MgAg6Ga5 (C2/m) by DFT (r2SCAN) => Ag 4d PDOS per atom integrated over occupied states 9.8, silver 4d band centre (filled states only, Fermi level at zero) -5.36 eV, Ga 4s PDOS per atom integrated over occupied states 1.3, gallium 4s band centre (filled states only, Fermi level at zero) -6.12 eV, Ga 4p PDOS per atom integrated over occupied states 2.4, gallium 4p band centre (filled states only, Fermi level at zero) -3.81 eV
Rb3PaPu2Se6 (C2/m) by r2SCAN+rVV10 => Pa-6d N(EF) per eV per Pa atom 0.32, Pa-5f N(EF) per eV per Pa atom 0.79, Pu-6d N(EF) per eV per Pu atom 0.16, Pu-5f N(EF) per eV per Pu atom 3.92, Se-4p N(EF) per eV per Se atom 0.023